crystal & system & theory & remark & result \\
\hline
nitrogen-on-oxygen substitutional defect in InGaZnO4 (amorphous, 270 K/ps cooling) & fourfold O site in the pristine host, with Ga at 1.89 Å and Zn at 2.04, 2.04 and 2.10 Å & HISS & a learned potential made the glass; not checked against measurements, and a related check on crystals missed; a single hole may be bound too weakly; one site in one model; may include the glass's own relaxation & charge-state transition level (+/0) under the CBM 1.01 eV; charge-state transition level (0/-) under the CBM 1.26 eV; charge-state transition level (+/0) referenced to the VBM 2.32 eV; charge-state transition level (0/-) referenced to the VBM 2.08 eV \\
amorphous SiO2 with 4.1 OH/nm² & reaction Mo(cht)(CO)3 → Mo(cht)(CO)2* + CO (Mo(cht)(CO)3 = tricarbonyl(cycloheptatriene)molybdenum) at a full inhibitor layer of bis(dimethylamino)dimethylsilane (bound by SiMe2(NMe2)2 + H* → SiC4H12N* + C2H7N; 2.1 per nm²), less one molecule per cell,, 1.45 nm² periodic slab model & rev-vdW-DF2//r2SCAN+rVV10 & not checked against measurements; one patch of a glass that a learned potential made; the reference layer relaxed to a lower form; the slab has a lower form & E(adsorbed products) − E(separated reactants) 1.04 eV \\